DFT results

w-AlN:Sc with Sc at 50% of cation sites, filling adjacent (0001) cation layers successively, stress-free, Al24Sc24N48 cell, single domain
functional: LDA
piezoelectric constant d33: 23.1 pm/V
piezoelectric constant d31: -9.5 pm/V
piezoelectric constant d15: -4.7 pm/V
piezoelectric constant d33,f of a clamped film (along c): 9.98 pm/V

an isolated pair of neutral Al and Cd atoms, lowest electronic state found, head-on collision, by centre-of-mass energy
functional: scalar-relativistic r2SCAN
remark: not checked against measurements
distance of closest approach (at 1000 eV): 0.528 Å
distance of closest approach (at 3000 eV): 0.3574 Å

SiO2(101) (α-cristobalite, 4.9 single silanols/nm²), band of the Si-O stretch of O bonded to Hf and Si (mixed with the motion of the slab's own bonds; one mode per cell) at the reacting site after the step O-H* + Hf(MeCp)2Me(OMe) → O-Hf(MeCp)2(OMe)* + CH4, 1.6 nm² cell
functional: rev-vdW-DF2
remark: not checked against measurements; the product may have lower forms
infrared intensity (per cell, field normal to the surface): 290 km/mol

SnO2 (P42/mnm) with a substitutional phosphorus concentration of 1.1×10²¹ cm⁻³ (4.17% of the tin positions), periodic array of neutral dopants, at the undoped r2SCAN lattice, no spin-orbit coupling
functional: r²SCAN
remark: not checked against measurements
dopant scattering potential for electrons (rms matrix element times cell volume, between states 0.65 Å⁻¹ apart and 1.50 eV from the band edge): 2 eV Å³